Computed values

When Mo3Hf (Immm, no. 71) is calculated with r2SCAN, the small-sphere absorption in water over the 400–700 nm range is 10 μm²/μm³ and the small-sphere absorption in water over the 700–1350 nm range is 3.4 μm²/μm³. We ran r2SCAN on AlZnNb (Amm2, no. 38) and found that its small-sphere absorption in water over the 400–700 nm range is 13 μm²/μm³ and its small-sphere absorption in water over the 700–1350 nm range is 4.2 μm²/μm³.